Ru(C₂H₅)F₄* on Ru(0001) by optB88-vdW//rev-vdW-DF2 (remark: the same calculation in rev-vdW-DF2 missed its lab check) => ΔEf [Ru(s), CH₄(g), HF(g), H₂(g) reference] 0.48 eV
O interstitial defect in amorphous InGaZnO₄, at a site where it rests at charge 0 as a peroxide ion, with O bonded to Ga at 1.91 Å, Ga at 2.08 Å, and O bonded to Zn at 2.00 Å, In at 2.17 Å, Fermi level at the conduction band minimum, against ½O2 by HSE06 (relaxed in HSE06) (remark: a learned potential made the glass; not checked against measurements, and a related check on crystals missed; one site in one model; a lower form of another sort isn't counted) => defect formation energy, q = -1 0.58 eV
nitrogen substituting for oxygen in amorphous indium gallium zinc oxide (In:Ga:Zn = 2:2:1), Fermi level at the conduction band edge, reference states ½N₂ and ½O₂, oxygen site with original nearest neighbors Ga (1.79 Å) and In (2.10, 2.12 Å) by HSE06 (remark: a learned potential made the glass; not checked against measurements, and a related check on crystals missed; one site in one model) => defect formation energy, q = +1 6.27 eV, defect formation energy, q = -1 4.05 eV
dimolybdenum nitride (Mo₂N) (I4₁/amd), V_Mo[0] defect, element-rich limits at μi = μi(pure element) or where a vacancy formation energy reaches zero, other compounds neglected by r2SCAN (remark: not checked against measurements; the host's order may not be its lowest; the perfect host can distort, which makes this less sure) => Mo-rich formation energy 0.02 eV, N-rich formation energy 0.00 eV
water molecule taken up intact or as two OH groups by an amorphous oxide of indium, gallium and zinc in the atomic ratio 1:1:2, at a site beside a void where it rests at charge 0 as two hydroxyls, with O bonded to Zn at 1.94 Å, Zn at 2.00 Å, In at 2.35 Å, and O bonded to Zn at 2.05 Å, In at 2.21 Å, Fermi level at the conduction band minimum, against water vapour by HSE06 (remark: a learned potential made the glass; not checked against measurements, and a related check on crystals missed; without dispersion; one site in one model; includes a lasting rearrangement of the glass) => defect formation energy, q = 0 -1.45 eV
atomic hydrogen bound to Rh(111) in the presence of 1.9 preadsorbed acac ligands per nm², 1.57 nm² cell, acac: acetylacetonate by rev-vdW-DF2 (remark: this method missed its lab check on clean surfaces) => formation energy relative to H₂(g) -0.42 eV
interstitial-type H defect near the boundary of non-crystalline HfO₂ on non-crystalline InGaZnO₄, 5.8 Å into the amorphous InGaZnO4 from interface 2, bonded to 1 O at charge +1, bonded to 1 O at charge -1, Fermi level at the VBM of amorphous InGaZnO4, against H2 molecules by HISS (remark: one site in one model; not checked against measurements) => formation energy (q = +1) -3.98 eV
self-trapped-hole peroxide center with net charge +2 in amorphous In-Ga mixed oxide ([In]:[Ga] = 2:1), on atoms within a few Å of an O site of the highest valence state, which started with In bonds of 2.06, 2.10 and 2.28 Å, for EC − EF = 0, perfect film taken as zero by r2SCAN (remark: a learned potential made the glass; not checked against measurements, and a related check on crystals missed; one site in one model) => defect formation energy, q = +2 2.38 eV